Simulation summary

Formula, Space group, Theory, Result
TiZr2O6, P42/mnm, r2SCAN, Zr-projected mean phonon frequency 204 1/cm; Ti-projected mean phonon frequency 276 1/cm; O-projected mean phonon frequency 421 1/cm
C12H4F6, C2/c, r²SCAN+rVV10, C-projected mean phonon frequency 899 1/cm; H-projected mean phonon frequency 1624 1/cm; F-projected mean phonon frequency 365 1/cm
kalicinite (potassium hydrogen carbonate), -, r²SCAN+rVV10, K-projected mean phonon frequency 137 1/cm; H-projected mean phonon frequency 1679 1/cm; C-projected mean phonon frequency 999 1/cm; O-projected mean phonon frequency 494 1/cm
YTe2, P4/nmm, r²SCAN+rVV10, Y-projected mean phonon frequency 113 1/cm; Te-projected mean phonon frequency 96 1/cm
NiAs-type SnPt, P63/mmc, r2SCAN, Pt-projected mean phonon frequency 103 1/cm; Sn-projected mean phonon frequency 130 1/cm
K4(CO3)2·3H2O, C2/c, r²SCAN+rVV10, K-projected mean phonon frequency 134 1/cm; H-projected mean phonon frequency 1693 1/cm; C-projected mean phonon frequency 995 1/cm; O-projected mean phonon frequency 431 1/cm
PdTl2Cl4, P4/mmm, r²SCAN+rVV10, Tl-projected mean phonon frequency 44 1/cm; Pd-projected mean phonon frequency 149 1/cm; Cl-projected mean phonon frequency 170 1/cm
HfMnCuS4, Imma, r2SCAN, DOS-weighted average phonon frequency ωav 200 1/cm; Debye temp. (from avg. phonon frequency) 384 K; widest phononic band gap 0 1/cm; zero-point energy correction 37.3 meV per atom; constant-volume specific heat capacity at 298 K 0.375 J g⁻¹ K⁻¹